First-principles data

Q: What does r2SCAN give for off-center C on Zr's site in Zr4Al3 in P6/mmm (the 2e Zr site) (remark: not checked against measurements; a host atom left its site as it relaxed)?
A: The formation energy relative to the most stable C site in the extreme Zr-rich limit, where a native defect has zero formation energy is 1.84 eV, the formation energy relative to the most stable C site in the extreme Al-rich limit, where a native defect has zero formation energy is 0.50 eV and the formation energy relative to the most stable C site, at the midpoint of the chemical potential range is 1.17 eV.

Task: estimate the RPBE ΔSCF on r²SCAN+rVV10 geometries result for a C atom (in C2H5; bonded to 3 H and C) of reacted ZnEt2 (split into C2H5Zn (on Ni and Si) and C2H5 (on Si)) on pristine NiSi(010) in the Pnma setting with b as the smallest lattice parameter (adsorbed at an areal density of 0.44/nm²) (remark: its lab check passed, but had no case like this; the thin slab distorts; the surface is metastable, as it has a lower form; other products may be lower).
Answer: carbon 1s electron binding energy below the Fermi level after calibration against a single experimental peak 284.32 eV

Task: estimate the r2SCAN result for an In atom (bonded to 6 O; 3.04 Å from the defect) at interstitial H (charge -1; as a hydroxyl; nearest metals In at 2.7 Å, In at 2.8 Å, In at 2.8 Å, In at 2.8 Å and In at 2.9 Å) in a-In-Zn-O (cation ratio In:Zn = 5:1) (remark: such values missed their lab check, which had only other elements; a learned potential made the glass; metals trap two of the electrons, and in HSE06 such forms are almost never as stable as charge +1; includes a lasting rearrangement of the glass).
Answer: ¹¹⁵In C_Q -131 MHz and η_Q 0.39

Task: estimate the rev-vdW-DF2 result for the band of the up-and-down vibration of H bonded to three W (mixed with the in-plane vibration of H bonded to three W; 2 modes per cell) at the reacting site after the step H2 → H* + H* (H2 dissociates at a bond to H) on clean (110) surface of tungsten (slab model with a cell area of 1.1 nm²) (remark: not checked against measurements; the product may have lower forms).
Answer: infrared band strength per cell for out-of-plane polarisation 0.0 km/mol

Q: What does r2SCAN give for interfacial Ti at coincident Cu(111)/Ru(0001) (solute coverage 1 atom per 0.72 nm², 13:12 coincidence cell, 16.1° rotation, Ru strained -2.7% and -2.7%) (remark: this method missed its lab check; an idealized interface, with no sites tried inside the Ru; the conductor would break within itself first)?
A: The effect of solute on work of separation, per solute atom, Rice-Wang (positive = cohesion-enhancing, negative = embrittling), Ru-side fracture surface carrying the solute is 0.23 eV and the change in work of separation per area for cleavage that leaves the solute on ruthenium is 0.05 J/m^2.

Task: estimate the ωB97M-V/SMD//B3LYP-D4 with no outer waters result for aqueous [VO(OH)3(H2O)]⁻ (distorted trigonal bipyramidal, doublet).
Answer: energy of the highest occupied molecular orbital -8.873 eV, orbital energy of the possibly diffuse LUMO 0.798 eV, continuum solvation free energy ΔG_solv -339.2 kJ mol⁻¹ and dipole moment about the center of mass 6.25 D

Task: estimate the ωB97M-V//PBE0-D3(BJ) result for the gas-phase reaction TaCl4I → TaCl4 + I (remark: unsure, as CCSD(T) disagrees).
Answer: ΔH_diss(298 K) of the bond 179.8 kJ mol⁻¹, reaction free energy at 298 K and 1 bar 139 kJ mol⁻¹, reaction free energy at 500 K and 1 bar 111 kJ mol⁻¹ and reaction free energy at 700 K and 1 bar 83 kJ mol⁻¹

Task: estimate the transition-state theory on PBEsol with r²SCAN+rVV10's prefactor result for a single Ni adatom on Al(111) (remark: the same calculation in r2SCAN+rVV10 missed its lab check on barriers; only a scale, as the barrier is under 3 kT).
Answer: adatom hop rate per path along the easy diffusion direction at 250 °C 3.3e+11 s⁻¹ and adatom hop rate per path along the easy diffusion direction at 400 °C 5.4e+11 s⁻¹

Q: What does rev-vdW-DF2 give for SiH3N(CH3)2 on Si-terminated RhSi(011) in the MnP structure, indexed with b < a < c (remark: some starts fell apart, so it may be short-lived)?
A: The longest intra-adsorbate Si-H bond length is 1.79 angstrom.

Q: What does HSE06 on r²SCAN+rVV10 geometries give for a free-standing (001) film of 6 cation layers cut from monoclinic (P21/c) Hf0.5Zr0.5O2 (Hf and Zr in alternate planes, with 1 × (O replaced by 2 Cl) on each face per 27 Å² cell) (remark: not checked against measurements; the k-mesh can miss a band edge)?
A: The E_EA from the bulk CB edge on the high-vacuum-level side of the film is 3.92 eV and the electron affinity (EA) based on the bulk conduction band edge, on the side where the vacuum level is lower is 3.48 eV.

Task: estimate the r²SCAN+rVV10 result for the reaction [C4H12NSi]* + Ru(tmm)(CO)3 → [C4H12NSi]Ru(tmm)(CO)2* + CO (Ru(tmm)(CO)3 = tricarbonyl(trimethylenemethane)ruthenium) at a full inhibitor layer of bis(dimethylamino)dimethylsilane (bound by SiMe2(NMe2)2 + H* → SiC4H12N* + C2H7N; 2.0 per nm²), less one molecule per cell, on amorphous TiO2 with 4.1 OH per nm² (1.46 nm² cell) (remark: an unconfirmed saddle; one patch of a glass that a learned potential made).
Answer: Bader partial charge on the reacting N atom in the transition-state structure -1.52 e, Bader partial charge on the reacting Ru atom in the transition-state structure 0.83 e and Bader partial charge on the reacting C atom in the transition-state structure 1.17 e

Q: What does ωB97M-V//PBE0-D3(BJ) give for the gas-phase reaction Ni(Me-amd)2 → Ni(Me-amd) + Me-amd (Me-amd: N,N'-dimethylacetamidinate) (remark: not checked against measurements; unsure, as CCSD(T) disagrees)?
A: The ΔH_298K of reaction is 346.1 kJ mol⁻¹.